First-principles data

r²SCAN gives Ni3In2Bi2 in C2/m, no. 12 a unit cell dimension a of 12.78 angstrom, a b of 4.133 angstrom, a lattice constant c of 5.469 angstrom, a theoretical density of 9.985 g/cc, an average nearest-neighbor distance of 2.619 angstrom and a β (conventional cell) of 108.5 °.
GGA-PBE predicts that MgZn3Te4 in P-43m has a unit cell dimension a of 6.267 angstrom.